Simulation summary

Calculations on polar orthorhombic (Pca21) ZrO2 with Sr on 6.25% of the cation sites and compensating vacancies on 3.12% of the O sites ((001) film at 0% biaxial strain, one quasi-random Zr30Sr2O62 cell, lowest unconstrained path found for polarization reversal in 32 formula units) with r²SCAN+rVV10 yield a volume per cation site at the transition state of 34.25 Å3 and a theoretical electronic band gap (at the transition state) of 4.1 eV. Calculations on wz-AlN:Ga,Gd with 4.17% Ga and 4.17% Gd as percentages of all cation sites (stress-free, one quasi-random Al44Ga2Gd2N48 cell, lowest unconstrained path found for polarization reversal in 48 formula units) with r²SCAN+rVV10 (remark: 4f levels left out) yield a volume per cation site at the transition state of 21.80 Å3, a c/a ratio in the transition-state geometry of 1.606 and a theoretical electronic band gap (at the transition state) of 3.9 eV. Calculations on wz-AlN:Ca,Zr with 8.33% Ca and 8.33% Zr as percentages of all cation sites ((0001) film at +2% biaxial strain, one quasi-random Al40Ca4Zr4N48 cell, uniform polarization reversal through the layered hexagonal structure) with r²SCAN+rVV10 yield a volume per cation site at the transition state of 20.63 Å3, a c/a ratio in the transition-state geometry of 1.362 and a theoretical electronic band gap (at the transition state) of 1.9 eV. With r²SCAN+rVV10, we obtain for Hf0.5Zr0.5O2 in the tetragonal P42/nmc structure with La replacing 6.25% of the cations and H replacing 3.12% of the anions (stress-free, one quasi-random Hf15Zr15La2O62H2 cell) a V/N_cation of 33.97 Å3. With r²SCAN+rVV10, we obtain for wurtzite AlN with Zn on 8.33% of the cation sites and Zr on 8.33% of the cation sites ((0001) film at +2% biaxial strain, one quasi-random Al40Zn4Zr4N48 cell, lowest unconstrained path found for polarization reversal in 48 formula units) a volume per cation site at the transition state of 22.32 Å3, a c/a ratio in the transition-state geometry of 1.532 and a theoretical electronic band gap (at the transition state) of 2.5 eV. With r²SCAN+rVV10, we obtain for Na-doped polar orthorhombic Hf0.5Zr0.5O2 (Pca2₁) with Na on 6.25% of cation sites and charge-compensating vacancies on 4.69% of O sites (stress-free, one quasi-random Hf15Zr15Na2O61 cell) a V/N_cation of 33.64 Å3 and a d_polar, anion average, referenced to fluorite sites of 0.224 Å. Calculations on polar orthorhombic (Pca21) ZrO2 with La on 6.25% of the cation sites and compensating vacancies on 1.56% of the O sites ((001) film at +3% biaxial strain, one quasi-random Zr30La2O63 cell, uniform polarization reversal with oxygen crossing the cation planes, through Pbcm) with r²SCAN+rVV10 yield a volume per cation site at the transition state of 34.86 Å3 and a theoretical electronic band gap (at the transition state) of 3.3 eV. Calculations on wurtzite Al0.75Sc0.25N with Zr on 6.25% of the cation sites and compensating vacancies on 2.08% of the cation sites ((0001) film at -2% biaxial strain, one quasi-random Al32Sc12Zr3N48 cell, uniform polarization reversal through the layered hexagonal structure) with r²SCAN+rVV10 yield a volume per cation site at the transition state of 20.64 Å3, a c/a ratio in the transition-state geometry of 1.441 and a theoretical electronic band gap (at the transition state) of 2.0 eV. Calculations on wz-GaN:Zn,Hf with 16.7% Zn and 16.7% Hf as percentages of all cation sites ((0001) film at 0% biaxial strain, one quasi-random Ga32Zn8Hf8N48 cell, lowest unconstrained path found for polarization reversal in 48 formula units) with r²SCAN+rVV10 yield a volume per cation site at the transition state of 24.34 Å3, a c/a ratio in the transition-state geometry of 1.624 and a theoretical electronic band gap (at the transition state) of 1.7 eV.